First-principles data

Crystal  Space group  Case  Method  Remark  Result
clean W(110)  -  inhibitor layer of methanesulfonic acid (bound by MeSO3H → CH3SO3* + ½ H2), 0.7 molecules per nm² in a 1.48 nm² surface cell  r2SCAN+rVV10  -  workfunction 3.95 eV
Ru  #194  isolated 0.95 nm thick (112̄0) slab, number of atomic layers N = 7  PBEsol on rescaled r2SCAN geometries  this method missed its lab check on elements' work functions  Φ 4.54 eV
CuAl2  I4/mcm  free-standing 0.57 nm thick (110) film, 5 atomic layers, both faces Al-terminated and cut 1.35 Å above the next Al layer, with 4.9 N atoms/nm² adsorbed in an ordered layer on the top face  r²SCAN  this method missed its lab check on elements' work functions  mean work function φ (upper and lower surfaces) 4.30 eV
CH₃C adsorbate layer on the Si termination of TiSi(210) (axis convention b < c < a)  -  in-plane cell area 0.97 nm²  rev-vdW-DF2  -  WF at 4.1 per nm² 3.59 eV; average net Bader charge on each adsorbate at 4.1 nm^-2 -1.40 e; WF at 5.1 per nm² 3.63 eV; average net Bader charge on each adsorbate at 5.1 nm^-2 -1.39 e; WF at 6.2 per nm² 3.55 eV; average net Bader charge on each adsorbate at 6.2 nm^-2 -1.40 e
Al₃Ti(110)-Al surface carrying an atomic O adlayer  -  in-plane cell area 1.4 nm²  rev-vdW-DF2  the surface itself rearranges  WF at 19.3 per nm² 5.41 eV
layer of surface-bound Zr atoms on (021)-oriented ZrSi₂ with silicon termination (unit cell with c < a < b)  -  in-plane cell area 0.92 nm²  rev-vdW-DF2  the surface itself rearranges; may be far too high, as forms that rebuild the surface were set aside  WF at 14.2 per nm² 3.49 eV; average net Bader charge on each adsorbate at 14.2 nm^-2 0.40 e
RuAl  #221  isolated 0.75 nm thick (100) slab, 5 atomic layers thick, Al-terminated top and bottom, top side covered with 5.6 ordered H adatoms per nm²  RPBE on rescaled r2SCAN geometries  this method missed its lab check on elements' work functions  mean work function φ (upper and lower surfaces) 4.17 eV
single Pd adatom on suspended graphene containing a H-passivated divacancy, one H on each of its 4 edge atoms  -  adsorption minimum, periodically repeated 74-atom sheet  r2SCAN+rVV10  -  vacuum level on the atom's side minus Fermi level 3.91 eV